Simulation summary

Ru diffusion along the coincidence interface of Cu(111) with bcc Ta(110) (matched at 14:10 surface cells, rotated by 10.2°, Ta strained by 3.1% and -2.7%) was studied in RPBE (remark: the same calculation in r2SCAN missed its lab check; an idealized interface), where its energy of the substitutional Ru above the most stable state of Ru there equals 0.00 eV.

Within DFT (r2SCAN), diffusion of ruthenium in bulk rhodium (remark: this method missed its lab check) is found to have an energy of the substitutional Ru above the most stable state of Ru there of 0.00 eV.

Within RPBE, Ru GB diffusion in fcc Ir (along the Σ7 (321)[-111] symmetric tilt GB) (remark: the same calculation in r2SCAN missed its lab check) is found to have an energy of the substitutional Ru above the most stable state of Ru there of 0.00 eV and an energy of the pair of substitutional Ru and a vacancy on Ir sites above the most stable state of Ru there of 1.33 eV.